Calculations on orthorhombic YTaC2 [Pnma, #62] with r2SCAN yield an average volume per atom of 13.9 Å^3/atom.

Calculations on orthorhombic CoNi2B [Cmcm, #63] with r2SCAN yield an average volume per atom of 9.2 Å^3/atom.

Calculations on tetragonal Ti3RuPd2 [P4/mmm, #123] with r2SCAN yield an average volume per atom of 15.3 Å^3/atom.

With r2SCAN, we obtain for tetragonal Zr4NS [I41md, #109] an average volume per atom of 18.6 Å^3/atom.